First-principles data

crystal & space group & theory & result \\
\hline
In4As3Te & I-42m & r2SCAN & density 5.34 g cm⁻³; energy above the lowest-energy combination of other phases 104 meV/atom; Fermi-level density of states 0.29 per eV per atom \\
Cu$_{2}$HgSiSe$_{2}$S$_{2}$ & C2, #5 & strained cells' stresses (r2SCAN) & longitudinal elastic constant c$_{l}$ (input to AMSET) 110 GPa \\